The (010) surface of LiC$_2$HO$_2$ in P$\bar{1}$, no. 2 (t$_{film}$ = 9.4 Å) was studied in PBEsol, where its electron affinity (EA) equals 3.31 eV.